{"formula": "GeSiC2", "sg": "#25", "xc": "DFT-PBEsol", "length of lattice vector a [Å]": 2.558, "cell length b [Å]": 3.437, "unit-cell parameter c [Å]": 5.264, "mass per unit volume [g/cc]": 4.475, "average nearest-neighbour interatomic distance [Å]": 1.774}
{"formula": "Mo2ZrN3", "sg": "#164", "xc": "DFT-r2SCAN", "N(E) within ~0.4 eV of E_F [states/eV per atom]": 0.537}